YbTaRu2 in No. 123 / r2SCAN / n(Yb 5d) per atom summed over filled states 2.1 / band center ε_5d − E_F of occupied Yb states -2.35 eV / n(Yb 4f) per atom summed over filled states 13.4 / band center ε_4f − E_F of occupied Yb states -1.08 eV / n(Ta 5d) per atom summed over filled states 3.6 / band center ε_5d − E_F of occupied Ta states -3.28 eV
Na3Sc2IrO6 in No. 12, Ir-193 Moessbauer spectrometry / r2SCAN / Ir quadrupole splitting -0.92 mm/s / principal component of the electric field gradient at the iridium site -5.96 ×10²¹ V/m² / EFG asymmetry parameter η at the Ir site 0.04
Ga2Se2S in No. 9 / r2SCAN / root-mean-square displacement of gallium atoms along a at 298 K 0.106 Å / √⟨u_b²⟩ of Ga at 298 K 0.104 Å / rms thermal displacement of Ga atoms parallel to c at 298 K 0.100 Å / root-mean-square displacement of selenium atoms along a at 298 K 0.103 Å / √⟨u_b²⟩ of Se at 298 K 0.102 Å / rms thermal displacement of Se atoms parallel to c at 298 K 0.093 Å
V2Au in C2/m / r²SCAN + spin-orbit coupling / magnetocrystalline anisotropy coefficient 1.39 MJ/m³ / magnetic anisotropy energy (MAE) 0.39 meV per magnetic atom
CaZn3O4 in Cm, interstitial Zn, in the growth that favours it most / r²SCAN with HSE06 band edges (remark: further charges may be stable) / ΔH_f (E_F = E_VBM + E_g/2) -0.61 eV
Sr2Pt6BSb in R-3m / r2SCAN / principal component of the electric field gradient at the platinum site -11.8 ×10²¹ V/m² / EFG asymmetry parameter η at the Pt site 0.09
filled skutterudite CeFe4P12 in No. 204, T = 600 K / r2SCAN / coherence contribution to lattice thermal conductivity in percent 5
thulium titanate in No. 227, Ti-on-Tm antisite defect (Ti(Tm)) / DD-RSH-CAM (remark: 4f levels left out) / (+1/0) level's depth below the conduction band minimum 1.65 eV
yttrium scandate in No. 62, Mg incorporated on the Sc sublattice (Mg(Sc)), optimal growth conditions for forming the defect / r²SCAN with HSE06 band edges / ΔH_f (E_F = E_VBM + E_g/2) -0.59 eV
YbFe4Ge2 in P42/mnm / r2SCAN / width of the photon-energy range with hyperbolic dispersion 0.00 eV
Ba2HgPuS5 in No. 9 / r²SCAN+rVV10 / net magnetic moment μ 0.4 μB/atom
Ti3VZn4 in No. 47 / r²SCAN + spin-orbit coupling / magnetocrystalline anisotropy coefficient 0.025 MJ/m³ / magnetic anisotropy energy (MAE) 0.019 meV per magnetic atom